Simulation summary

With PBE+D3(BJ), we obtain for trigonal Te in P3121 (+1% uniaxial strain along [1-100]) a mean lateral strain ε_lat of -0.273 %. Calculations on Ba2ScNbO6 in P4/mmm, no. 123 (uniaxial [110] strain of +3%) with DFT (r2SCAN) yield a mean lateral strain ε_lat of -0.689 %. Calculations on 2H-WSe2 (uniaxial [1-100] strain of -1%) with PBE+D3(BJ) yield a mean lateral strain ε_lat of 0.172 %. With DFT (LDA), we obtain for CuAu-I Ga0.5Al0.5As (uniaxial [001] strain of +2%) a mean lateral strain ε_lat of -0.629 %.